{"formula": "Hf2ZrTiN4", "sg": "P4/mmm", "case": "O substituting for N (O(N)) (next to 4 Hf and 2 Zr), 1 of 16 replaced", "xc": "DFT (r2SCAN)", "average DOS within approximately ±0.4 eV of the Fermi level [states/eV per atom]": 0.380}
{"formula": "Co2ZnSn4", "sg": "R-3m", "case": "neutral Zn-on-Sn antisite (9-fold site), 28-atom cell", "xc": "GAM", "average DOS within approximately ±0.4 eV of the Fermi level [states/eV per atom]": 0.607}
{"formula": "MnSiGe", "sg": "Fmm2", "xc": "HSE12s", "average DOS within approximately ±0.4 eV of the Fermi level [states/eV per atom]": 0.382, "spin polarization around the Fermi energy [%]": -3.34, "maximum site-projected spin moment [Bohr magnetons]": 3.391}
{"formula": "WPt6Cu", "sg": "P4/mmm", "case": "Ni substituting for Cu, 1 in 4", "xc": "DFT-PBEsol", "average DOS within approximately ±0.4 eV of the Fermi level [states/eV per atom]": 0.783, "spin polarization around the Fermi energy [%]": -7.92, "cell spin magnetic moment [Bohr magnetons]": 1.361, "maximum site-projected spin moment [Bohr magnetons]": 0.728}